{"formula": "Pb6Te2SSe3", "sg": "Cm", "xc": "r2SCAN meta-GGA", "mean distance from S to its 3 nearest neighbours [Å]": 2.834, "mean distance from Te to its 3 nearest neighbours [Å]": 3.117}